DFT results

According to r²SCAN, a defect pair of an Al atom occupying a Ga lattice site and interstitial N (Al_{Ga}–N_{i}) in gallium nitride (charge state +3) has an average partial charge from Bader analysis of 3 gallium atoms 3.5 Å away from the defect center of 1.56 e and an average partial charge from Bader analysis of 2 nitrogen atoms 4.9 Å away from the defect center of -1.58 e.